Simulation summary

Task: estimate the r²SCAN+rVV10 result for orthorhombic KLiTe2 [Pnma].
Answer: density 3.93 g/cm³, energy above competing phases 42 meV/atom and cohesive energy 2.82 eV/atom

Task: estimate the r²SCAN result for cubic Ti3Ni20B6 [Fm-3m].
Answer: density 8.09 g/cm³, energy above competing phases -20 meV/atom, cohesive energy 5.40 eV/atom and states at Fermi level 0.72 per eV per atom

Task: estimate the r²SCAN+rVV10 result for triclinic Bi24PdAs7S48 [P1].
Answer: density 5.84 g/cm³, energy above competing phases 59 meV/atom and cohesive energy 3.27 eV/atom

Q: What does r²SCANh give for rhombohedral MnSn7O16 [R-3]?
A: The density is 7.44 g/cm³ and the energy above competing phases is 133 meV/atom.

Task: estimate the r²SCAN+U result for monoclinic Sr16RuV7O32 [C2/m].
Answer: density 5.29 g/cm³ and energy above competing phases 41 meV/atom

Task: estimate the r²SCAN result for hexagonal CaPd2Cu3 [P6/mmm].
Answer: density 7.72 g/cm³, energy above competing phases 9 meV/atom, cohesive energy 4.01 eV/atom and states at Fermi level 0.30 per eV per atom

Q: What does r²SCAN give for orthorhombic TiCr5 [Cmmm]?
A: The density is 6.26 g/cm³, the energy above competing phases is 67 meV/atom, the cohesive energy is 3.60 eV/atom and the states at Fermi level is 0.50 per eV per atom.

Task: estimate the r²SCAN result for tetragonal LaPd2Ga2 [P4/nmm].
Answer: density 8.32 g/cm³, energy above competing phases -12 meV/atom, cohesive energy 4.43 eV/atom and states at Fermi level 0.65 per eV per atom

Task: estimate the r²SCAN+rVV10 result for Ca2MgCu2 [C2/c].
Answer: density 3.37 g/cm³, energy above competing phases 21 meV/atom, cohesive energy 2.98 eV/atom and states at Fermi level 0.53 per eV per atom

Experimentally, ZrN (Fm-3m) has a density of 7.32 g/cm³ (theoretical density). Experimentally, ZrN (NaCl type, Fm-3m) has a cohesive energy of 7.52 eV per atom.
Q: What does r²SCAN give for hexagonal zirconium nitride [P63/mmc]?
A: The density is 7.23 g/cm³, the cohesive energy is 7.18 eV/atom and the states at Fermi level is 0.10 per eV per atom.

Q: What does r²SCAN+rVV10 give for orthorhombic Y3AlO6 [Cmc21]?
A: The density is 5.00 g/cm³, the energy above competing phases is 21 meV/atom and the cohesive energy is 7.18 eV/atom.

Task: estimate the revTPSS result for monoclinic Co6Al19 [C2/m].
Answer: density 4.07 g/cm³ and states at Fermi level 0.29 per eV per atom

Task: estimate the r²SCAN+U result for orthorhombic CaMnSnO4 [Pmc21].
Answer: density 5.48 g/cm³ and energy above competing phases 25 meV/atom

Q: What does r²SCAN give for BaLaTe4 [C2/m]?
A: The density is 5.89 g/cm³, the energy above competing phases is 33 meV/atom, the cohesive energy is 4.01 eV/atom and the states at Fermi level is 0.35 per eV per atom.

Task: estimate the r²SCAN+rVV10 result for delafossite silver aluminate [R-3m].
Answer: density 6.35 g/cm³, energy above competing phases -59 meV/atom and cohesive energy 5.38 eV/atom

Task: estimate the r²SCAN result for Fe3Al2Ge [P63/mmc].
Answer: density 6.22 g/cm³, energy above competing phases 52 meV/atom, cohesive energy 4.32 eV/atom and states at Fermi level 0.33 per eV per atom